Calculated properties

Q: What does GGA-PBEsol give for GaIr₂Zr [P4/mmm, tetragonal]?
A: The basal-plane resistivity scaling figure of merit (ρ_0λ) is 28.15 10⁻¹⁶ Ω m², the bulk resistivity × MFP, c direction is 6.912 10⁻¹⁶ Ω m², the Hill-averaged Poisson ratio is 0.343, the longitudinal sound velocity v_l (polycrystalline) is 4.796 km/s, the polycrystalline shear wave velocity is 2.343 km/s and the elastic Debye temperature θ_D is 314.0 K.

Task: estimate the PET-OMAD-S (machine-learned potential) result for BeCdGe2P4 [I-4].
Answer: Hill-averaged shear modulus G_H 43.11 GPa, Young's modulus (Voigt–Reuss–Hill average) 109.5 GPa, max. Γ phonon freq. (computed cell) 540.9 1/cm, mixing enthalpy with respect to I4̄2d CdGeP₂ and I4̄2d BeGeP₂ 32.06 meV atom⁻¹, Hill-averaged Poisson ratio 0.271 and longitudinal sound velocity v_l (polycrystalline) 5.754 km/s